First-principles data

## CoAl(110)/w-GaN(0001)/CoAl(110) heterostructure under short-circuit boundary conditions, 8 cation planes thick, CsCl-type CoAl strained to fit the film, abrupt single-domain model, at the interface that the polarization points toward
r2SCAN+rVV10 results
remark: not checked against measurements
number of contacts from film Ga to electrode Co, normalized by interface area: 11.4 per nm²
shortest Ga(film)–Co(electrode) distance: 2.39 Å
average Ga–Co contact length (Ga in the film, Co in the electrode): 2.61 Å
number of contacts from film Ga to electrode Al, normalized by interface area: 11.4 per nm²
shortest Ga(film)–Al(electrode) distance: 2.82 Å
average Ga–Al contact length (Ga in the film, Al in the electrode): 2.85 Å